Computed values

DFT (r2SCAN) predicts that the bound P–vacancy pair, with the vacancy on the Ta site, in ditantalum nitride (space group P-31m, #162) (P coordinated by 5 Ta and 1 N, host N displaced from the lattice sites) (remark: not checked against measurements; the lowest interstitial has a host atom off its site, which may take a high barrier to reach; in the undisturbed crystal it would dissolve less, bind to vacancies more strongly and perhaps move faster) has an Eb of interstitial P to the vacancy (no ZPE, Eb > 0 for attraction) of 2.38 eV and a vacancy trapping energy of interstitial phosphorus with zero-point correction (positive when trapping is favorable) of 2.40 eV.